Q: What does RPA@r2SCAN give for trigonal CsGeAs (P3m1, #156)?
A: The formation enthalpy is -0.32 eV/atom.

Q: What does DFT-PBEsol give for cubic Cu₂As (Fm-3m, #225) (remark: without LO-TO splitting)?
A: The highest optical phonon frequency at Γ is 210 cm-1.

Q: What does DFT-PBEsol give for tetragonal YRuIrGa₂ (I-4m2, #119)?
A: The basal-plane resistivity scaling figure of merit (ρ0λ) is 22.13 10⁻¹⁶ Ω m², the ρλ along the c-axis is 40.10 10⁻¹⁶ Ω m², the Hill-averaged Poisson ratio is 0.393, the vL (polycrystal) is 4.292 km s⁻¹, the vt (polycrystal) is 1.800 km s⁻¹ and the Debye temperature from elastic constants is 233.5 K.

Task: estimate the DFT-r2SCAN result for monoclinic Bi₂TlO₄F (C2/m, #12).
Answer: cell volume per atom 14.7 Å3/atom

Q: What does DFT-r2SCAN give for cubic MgTiCuZn (F-43m, #216)?
A: The electronic density of states near the Fermi level (within about 0.2 eV) is 0.489 states/eV per atom, the average Fermi velocity is 4.575 10⁵ m/s, the directionally averaged bare plasma frequency is 4.545 eV and the ρ0λ averaged over transport directions is 11.82 10⁻¹⁶ Ω m².

Task: estimate the HSE06+D3(BJ) result for CaOCl (C2/m).
Answer: calculated band-gap energy 5.21 eV

Task: estimate the DFT-HSE06 result for trigonal RuAg (P3m1, #156) (lattice fixed to that of RuIr).
Answer: calculated band-gap energy 0.00 eV

Q: What does PET-OMat-S (machine-learned potential) give for rhombohedral Sr₂AuN (R-3m, #166)?
A: The elastic constant C44 is 23.76 GPa, the Hill-averaged Poisson ratio is 0.280, the vL (polycrystal) is 3.283 km s⁻¹, the vt (polycrystal) is 1.815 km s⁻¹ and the Debye temperature from elastic constants is 206.3 K.

Q: What does DFT-PBEsol give for tetragonal Ni₂C (I4/mcm, #140)?
A: The calculated band-gap energy is 0.00 eV.

Q: What does PET-OMat-S (machine-learned potential) give for trigonal ordered Cd₀.₅Hg₀.₅S (P3m1, #156) (under biaxial strain of +2.4% in the (0001) plane)?
A: The average κL at room temperature is 2.107 W m-1 K-1, the lattice thermal conductivity perpendicular to the c axis at room temperature is 2.326 W m-1 K-1, the phonon thermal conductivity along the c-axis at room temperature is 1.669 W m-1 K-1 and the κl,avg (300 K, no isotope scattering) is 2.129 W m-1 K-1.

Q: What does DFT (LDA) give for 1T-titanium(IV) selenide (+3.6% [11-20] uniaxial strain, lateral dimensions fixed)?
A: The electronic density of states near the Fermi level (within about 0.2 eV) is 0.336 states/eV per atom, the average Fermi velocity is 3.965 10⁵ m/s, the elastic strain energy is 8.295 meV atom⁻¹ and the uniaxial stress (tension positive) is 4.234 GPa.

Task: estimate the vdW-DF-C09 result for tetragonal NaAg₄Br₅ (I4/mmm, #139) (under biaxial strain of +1.6% in the (001) plane).
Answer: cell volume per atom 23.7 Å3/atom

Q: What does HSE06+D3(BJ) give for Ti2Mo2S5Se3 (P3m1)?
A: The formation enthalpy is -1.11 eV/atom.

Q: What does DFT-r2SCAN give for hexagonal Ca₃As₂P (P-62m, #189) (-0.75% [0001] uniaxial strain)?
A: The cell volume per atom is 25.4 Å3/atom.

Task: estimate the PET-MAD-S 1.6 (machine-learned potential) result for tetragonal YCuIn₃ (I4mm, #107).
Answer: shear modulus (VRH average) 26.28 GPa, aggregate Young's modulus Y (VRH) 70.28 GPa, elastic constant C11 108.7 GPa, elastic constant C12 40.46 GPa, elastic constant C13 61.21 GPa and elastic constant C33 105.7 GPa

Task: estimate the rVV10 result for monoclinic TaPt₂Se₂S₃Te (Cm, #8).
Answer: B0 43 GPa

Task: estimate the DFT-HSE06 result for orthorhombic ordered CsLi₂As₀.₅Sb₀.₅ (Pmm2, #25).
Answer: calculated smallest valence-to-conduction band gap at the same k-point 1.387 eV

Q: What does DFT-r2SCAN give for monoclinic ordered NaIn₂I₀.₅Cl₂.₅ (C2/m, #12)?
A: The frequency of the highest optical mode at Γ in the computed cell is 170.7 cm-1.

Task: estimate the MACE-MPA-0 (machine-learned potential) result for NiV2Te4 (C2/m).
Answer: cell volume per atom 22.3 Å3/atom

Q: What does DFT-PBEsol give for monoclinic scandium sesquitelluride (C2/c, #15) (under an applied pressure of 6 GPa)?
A: The electronic density of states near the Fermi level (within about 0.2 eV) is 0.149 states/eV per atom.

Q: What does PET-OMAD-S (machine-learned potential) give for rhombohedral ordered GaP₀.₂₅As₀.₅Sb₀.₂₅ (R3m, #160)?
A: The softest optical mode frequency at q = 0 (negative if unstable) is 41.47 cm-1.

Task: estimate the PET-OMAD-S (machine-learned potential) result for monoclinic ZrWTi₂Si₄ (Pm, #6).
Answer: formation enthalpy -0.71 eV/atom

Task: estimate the PET-OMAD-S (machine-learned potential) result for cubic Mg₄Pt₃AuSb₄ (P-43m, #215).
Answer: formation enthalpy -0.64 eV/atom

Task: estimate the PET-OMAD-S+D3(BJ) (machine-learned potential) result for In3Al3Sb2As4 (P3m1) (at 2 GPa).
Answer: softest optical mode frequency at q = 0 (negative if unstable) 25.96 cm-1